α-cristobalite SiO2(101) with a single-silanol density of 4.9 nm⁻², band of the Si-O stretch of O bonded to Hf and Si (mixed with the Hf-O stretch of O bonded to Hf and Si; one mode per cell) at the reacting site after the step Hf-O-H* + ZnEt2 → Hf-O-ZnEt* + C2H6 (earlier: HfCl4 binds at O-H and loses Cl as HCl, then H2O replaces the grafted group's Cl with OH, releasing HCl (three times)), simulation cell of 1.6 nm²
functional: DFT-PBEsol
remark: such values missed their lab check in r2SCAN+rVV10; another conformer than in r2SCAN+rVV10; the product may have lower forms
harmonic wavenumber: 1015 cm-1